Calculated properties

According to r²SCAN+rVV10, butter of arsenic in P2_12_12_1 has an enthalpy of formation of -0.9 eV per atom.

According to r2SCAN, Heusler Li2CaSn has an enthalpy of formation of -0.6 eV per atom.